Computed values

Q: What does DD-r2SCANH with spin-orbit coupling give for LuYCl6 (R3, No. 146)?
A: The calculated bandgap energy is 7.97 eV.

Q: What does HSE06 give for CaZn2P2 (P-3m1, No. 164)?
A: The calculated minimum direct energy gap is 1.88 eV, the volumetric mass density is 4.01 g/cc and the energy relative to competing phases is -108 meV per atom.